Computed values

We ran DD-r2SCAN on the Te_Si–Au_Si complex in Si (net spin 1 μB at charge 0 and 0 μB at charge -1) and found that its ε(0/-1) − Ev is 0.92 eV and its Ec − ε(0/-1) is 0.23 eV.
We ran hybrid DFT (HSE06) on N replacing one Se atom in an isolated Janus WSSe monolayer of 2H type (remark: such values missed their lab check) and found that its ε(+1/0) − Ev is -0.13 eV, its Ec − ε(+1/0) is 2.37 eV, its (+1/0) charge transition level relative to the vacuum level is -5.94 eV, its ε(0/-1) − Ev is 0.92 eV, its Ec − ε(0/-1) is 1.32 eV and its (0/-1) charge transition level relative to the vacuum level is -4.90 eV.
When a Zn atom (bonded to 3 O and 1 H; to 4 O without the defect; 2.14 Å from the defect) at an O vacancy holding one H (charge +1; as H on metal; the missing O was bonded to 1 Ga and 3 Zn; nearest metals Ga at 1.7 Å, Zn at 2.0 Å, Zn at 2.3 Å, Zn at 2.6 Å and Ga at 3.8 Å) in amorphous InGaZnO4 of low density (4.75 g/cm³) is calculated with DFT (r2SCAN) (remark: such values missed their lab check; a learned potential made the glass), the zinc-67 quadrupolar coupling C_Q is 43.5 MHz and the asymmetry parameter η of the electric field gradient tensor is 0.61.
We ran PBEsol (partly with r2SCAN force constants) + Boltzmann transport (3- and 4-phonon scattering) on C in Fd-3m (remark: only informally compared with measurements) and found that its lattice thermal conductivity at 300 K without isotope scattering is 3160 W m⁻¹ K⁻¹.
When the reaction Sc* + F* + HI(g) → ScI* + HF(g) at a top Sc atom (originally bonded to 5 F) on ScF3(100) slab at its fivefold-coordinated site (1.62 nm² cell) is calculated with ωB97M-V//r2SCAN+rVV10 (remark: not checked against measurements), the reaction energy for uptake of the ligand is -0.05 eV.
We ran transition-state theory on HSE06-D3(BJ)//r2SCAN+rVV10 on the reaction Ru(acac)2(CO)2 → Ru(acac)2(CO)* + CO (Ru(acac)2(CO)2 = bis(acetylacetonato)dicarbonylruthenium) on methylated amorphous SiO2 (a model of SiOCH), with 2.8 Si-CH3 and 1.4 OH per nm² (1.45 nm² cell, gas at 10 Pa) (remark: r2SCAN+rVV10 missed its lab check on sticking probabilities; one patch of a glass that a learned potential made; the slab may have a lower form; with estimated vibrations) and found that its log10 of the site-normalised net rate (s⁻¹) at 150 °C, parallel reactions not considered is -9.8, its log10 of the site-normalised net rate (s⁻¹) at 250 °C, parallel reactions not considered is -8.5, its log10 of the site-normalised net rate (s⁻¹) at 350 °C, parallel reactions not considered is -7.7 and its log10 of the site-normalised net rate (s⁻¹) at 450 °C, parallel reactions not considered is -7.0.
When BaZn2 in C2/c (r2SCAN structure, axes c < b < a) is calculated with HSE06 + Boltzmann transport with a constant mean free path (remark: not checked against measurements; in the main functional it relaxed into a higher symmetry), the transverse orbital magnetoresistance Δρ/ρ at Bλ = 100 T nm (averaged over three axes) is 3.7 %, the transverse orbital magnetoresistance Δρ/ρ at Bλ = 1000 T nm (averaged over three axes) is 87 %, the longitudinal Lorentz-force magnetoresistance Δρ/ρ0 (three-axis mean, B × mean free path = 100 T nm) is 2.0 % and the longitudinal Lorentz-force magnetoresistance Δρ/ρ0 (three-axis mean, B × mean free path = 1000 T nm) is 28 %.
When an adlayer of NH on Si-terminated Mo5Si3(110) (1.01 nm² cell) is calculated with rev-vdW-DF2 (remark: not checked against measurements; the surface itself rearranges; at best metastable in rev-vdW-DF2; lies above a mixture of thinner and denser layers in rev-vdW-DF2), the average formation energy per adsorbate at a coverage of 17.9 nm⁻², relative to gas-phase NH3 and H2 is 0.03 eV.